Computed values

indium copper oxide (InCuO) (space group Aem2), -1.5% uniaxial strain along [100] / GGA-PBEsol / lattice parameter along the a axis: 10.30 Å / b lattice parameter: 6.375 Å / unit-cell parameter c: 6.040 Å / density: 6.511 g/cm3 / mean NN distance: 1.984 Å / shortest bond length from In to its first coordination sphere: 2.102 Å
Cu2NiSn intermetallic (space group Cmcm), -0.5% biaxial strain in the (001) plane / GGA-PBE / lattice parameter along the a axis: 5.342 Å / b lattice parameter: 9.571 Å / unit-cell parameter c: 4.351 Å / density: 9.092 g/cm3 / mean NN distance: 2.586 Å / shortest bond length from Ni to its first coordination sphere: 2.628 Å
Co2Al5 intermetallic (space group C2/m), +2.4% biaxial strain in the (100) plane / LDA / lattice parameter along the a axis: 11.43 Å / b lattice parameter: 2.734 Å / unit-cell parameter c: 6.375 Å / density: 4.434 g/cm3 / mean NN distance: 2.473 Å / shortest bond length from Co to its first coordination sphere: 2.456 Å [lab value: unstrained Co2Al5 (P63/mmc): density 4.329 g/cm³ (X-ray)]
GaGeSiO6 (space group P2), +0.75% biaxial strain in the (010) plane / LDA / lattice parameter along the a axis: 5.279 Å / b lattice parameter: 5.861 Å / unit-cell parameter c: 5.326 Å / density: 3.050 g/cm3 / mean NN distance: 1.665 Å / shortest bond length from Si to its first coordination sphere: 1.603 Å
Zr2TiGeO8 (space group Cm), +1% biaxial strain in the (100) plane / r²SCAN / lattice parameter along the a axis: 12.43 Å / b lattice parameter: 3.890 Å / unit-cell parameter c: 6.923 Å / density: 4.470 g/cm3 / mean NN distance: 1.893 Å / shortest bond length from Ti to its first coordination sphere: 1.815 Å
RuPdZn2 intermetallic (space group Pmm2) / LDA / lattice parameter along the a axis: 2.654 Å / b lattice parameter: 4.137 Å / unit-cell parameter c: 4.868 Å / density: 10.51 g/cm3 / mean NN distance: 2.592 Å / shortest bond length from Pd to its first coordination sphere: 2.605 Å
Sn3SSe5 (space group R3), +0.75% biaxial strain in the (0001) plane / PBE+D3(BJ) / lattice parameter along the a axis: 6.651 Å / unit-cell parameter c: 17.79 Å / density: 5.724 g/cm3 / mean NN distance: 2.679 Å / shortest bond length from Sn to its first coordination sphere: 2.618 Å / longest Sn–neighbour distance in the first coordination sphere: 2.744 Å
TaTiCSn (space group Pmm2), at 10 GPa / GGA-PBE / lattice parameter along the a axis: 2.961 Å / b lattice parameter: 3.047 Å / unit-cell parameter c: 7.545 Å / density: 8.769 g/cm3 / mean NN distance: 2.206 Å / ⟨dNN⟩ (Ti site, 2-fold coordination): 1.943 Å
Mg4Zn4S5Se3 (space group R3m), -1% biaxial strain in the (0001) plane / GGA-PBEsol / lattice parameter along the a axis: 3.913 Å / unit-cell parameter c: 78.78 Å / density: 3.604 g/cm3 / mean NN distance: 2.385 Å / shortest bond length from S to its first coordination sphere: 2.313 Å / longest S–neighbour distance in the first coordination sphere: 2.447 Å
2H-silicon carbide / GGA-PBE / lattice parameter along the a axis: 3.092 Å / unit-cell parameter c: 5.074 Å / density: 3.170 g/cm3 / mean NN distance: 1.893 Å / shortest bond length from Si to its first coordination sphere: 1.893 Å / longest Si–neighbour distance in the first coordination sphere: 1.907 Å [lab value: a = 3.076, c = 5.048 Å (wurtzite, 298 K), density 3.2 g/cm³ (2H wurtzite, single crystal, X-ray density, X-ray diffraction)]
Ti3WAl8 intermetallic (space group Amm2) / r²SCAN / lattice parameter along the a axis: 7.904 Å / b lattice parameter: 3.891 Å / unit-cell parameter c: 12.07 Å / density: 4.862 g/cm3 / mean NN distance: 2.694 Å
barium rhenium chromium oxide (Ba2ReCrO6) (space group I4/mmm) / PBE+U / lattice parameter along the a axis: 5.712 Å / unit-cell parameter c: 8.098 Å